{"formula": "3C-CSi", "sg": "F-43m", "case": "silicon vacancy, total magnetization (μB): 2 for q = 0, 3 for q = -1, metastable minimum for q = 0", "xc": "HSE06", "remark": "may be a broken-symmetry spin state", "transition level above valence band (0/-1) [eV]": 1.32, "transition level below conduction band (0/-1) [eV]": 0.90}
{"formula": "bixbyite O3Y2", "case": "nitrogen–vacancy complex (N_O–V_O), most stable configuration of each charge state", "xc": "r2SCAN", "remark": "its two charges lie on unlike sites or axes; not checked against measurements", "transition level above valence band (0/-1) [eV]": 3.83, "pressure coefficient of the transition level's height above the valence band (0/-1) [meV/GPa]": 10, "pressure coefficient of the transition level's depth below the conduction band (0/-1) [meV/GPa]": 17}
{"formula": "2H-MoTe2", "sg": "P63/mmc", "case": "In on Mo's site", "xc": "HSE06", "remark": "a charge may not be stable; not checked against measurements", "transition level above valence band (-1/-2) [eV]": 0.91, "transition level below conduction band (-1/-2) [eV]": 0.30}
{"formula": "Nb_Mo in freestanding 1L MoS2 (2H phase, biaxial strain ε = +4%)", "xc": "dielectric-dependent range-separated hybrid r2SCAN", "remark": "a charge is only barely stable; such values missed their lab check", "transition level above valence band (+1/0) [eV]": 0.04, "transition level below conduction band (+1/0) [eV]": 1.72, "transition level relative to the vacuum level (+1/0) [eV]": -6.32}
{"formula": "ordered Hf0.5Zr0.5O2", "sg": "Pc", "case": "silicon–hydrogen complex (Si_Hf–H_i), alloy with ordered site occupancies, energetically preferred defect structure taken separately for each charge", "xc": "DD-r2SCAN", "remark": "not checked against measurements", "transition level above valence band (+1/-1) [eV]": 3.99, "pressure coefficient of the transition level's height above the valence band (+1/-1) [meV/GPa]": 28, "pressure coefficient of the transition level's depth below the conduction band (+1/-1) [meV/GPa]": -15}
{"formula": "N2OSi2", "sg": "Cmc21", "case": "silicon vacancy, total magnetization (μB): 1 for q = -1, 0 for q = -2, metastable minimum for q = -2", "xc": "r2SCAN", "remark": "one charge is never the lowest (negative U); this method missed its lab check", "transition level above valence band (-1/-2) [eV]": 1.88, "transition level below conduction band (-1/-2) [eV]": 3.75}
{"formula": "an extra Cu atom in organosilicate glass (SiCOH) with CH2 as a quarter of its bridges", "case": "mean over cells' lowest sites", "xc": "HSE06 on r2SCAN geometries", "remark": "not checked against measurements; the glass is a bond-switching model; an electronic state is unsure; this method may prefer other sites; inside a band", "transition level above valence band (+2/+1) [eV]": -0.38}
{"formula": "2H-Se2W", "case": "nitrogen at an interstitial site", "xc": "DD-RSH-CAM", "remark": "not converged with the cell's size; a lower state may be missing; this method missed its lab check", "transition level above valence band (+1/0) [eV]": 0.16, "transition level below conduction band (+1/0) [eV]": 1.35}